We ran r2SCAN meta-GGA on SrGeN<sub>2</sub> (P2<sub>1</sub>2<sub>1</sub>2<sub>1</sub>, #19) and found that its net magnetic moment μ is 0.00 μB/atom.
When Ba<sub>3</sub>YSb<sub>2</sub>O<sub>9</sub> (P-3m1, #164) is calculated with r2SCAN meta-GGA, the net magnetic moment μ is 0.00 μB/atom.